{"compound": "TiO2", "space_group": "P3221, trigonal", "system": "-0.8% biaxial strain in the (0001) plane", "method": "PBEsol", "energy relative to the unstrained cell [meV/atom]": 0.630, "mean in-plane stress, positive in tension [GPa]": -0.535}
{"compound": "SnGeN2", "space_group": "Ima2, orthorhombic", "system": "-1% biaxial strain in the (001) plane", "method": "PET-OMAD-S+D3(BJ) (machine-learned potential)", "energy relative to the unstrained cell [meV/atom]": 2.119, "mean in-plane stress, positive in tension [GPa]": -2.567}